Crystal; System; Functional; Remark; Result
CH(ad) → C(ad) + H(ad) on Ir(111) (CH precoverage: 7.8 nm⁻²); cell cross-section 1.03 nm^2; harmonic transition-state theory on optB88-vdW//rev-vdW-DF2; the same calculation in rev-vdW-DF2 missed its lab check on clean surfaces' barriers; "log10 of the forward rate constant in s⁻¹ (200 °C) 0.1; log10 of the forward rate constant in s⁻¹ (300 °C) 2.5; log10 of the forward rate constant in s⁻¹ (400 °C) 4.1; log10 of the backward rate constant in s⁻¹ (300 °C, per site at unit coverages) 9.3"
reaction cyclo[C(C(C)(CH2))CCC(CH2)CHCH]* → cyclo[C(CC)CCC(CH2)CHCH]* + CH2* on Ru(10-15); -; harmonic transition-state theory on optB88-vdW//rev-vdW-DF2; the same calculation in rev-vdW-DF2 missed its lab check on barriers; "log10 of the forward rate constant in s⁻¹ (200 °C) -1.3; log10 of the forward rate constant in s⁻¹ (300 °C) 1.2; log10 of the forward rate constant in s⁻¹ (400 °C) 3.0; log10 of the backward rate constant in s⁻¹ (300 °C, per site at unit coverages) 3.7"
the reaction MoCp2Cl2* + AlH2* → MoCp2Cl* + AlH2Cl* on Mo(110); -; harmonic transition-state theory on r²SCAN+rVV10//rev-vdW-DF2; "the same calculation in rev-vdW-DF2 missed its lab check on barriers; the path may rise further; the barrier may be far too high, as the path may not begin at the reactant's lowest pose; only an estimate, as no saddle converged"; "log10 of the forward rate constant in s⁻¹ (200 °C, per site at unit coverages) 3.9; log10 of the forward rate constant in s⁻¹ (300 °C, per site at unit coverages) 5.4; log10 of the forward rate constant in s⁻¹ (400 °C, per site at unit coverages) 6.4; log10 of the backward rate constant in s⁻¹ (300 °C, per site at unit coverages) -22.7"
HCOOH* dissociation to CHOH* + O* on Cl/Rh(111) with 6.0 Cl atoms/nm²; cell cross-section 1.01 nm^2; harmonic transition-state theory on r²SCAN+rVV10//rev-vdW-DF2; "the same calculation in rev-vdW-DF2 missed its lab check on clean surfaces' barriers; the slab's lower magnetic state isn't used"; "log10 of the forward rate constant in s⁻¹ (200 °C) -5.7; log10 of the forward rate constant in s⁻¹ (300 °C) -2.6; log10 of the forward rate constant in s⁻¹ (400 °C) -0.5; log10 of the backward rate constant in s⁻¹ (300 °C, per site at unit coverages) 4.9; log10 of the reaction probability per collision from the gas (300 °C, if the layer doesn't block it) -11.7"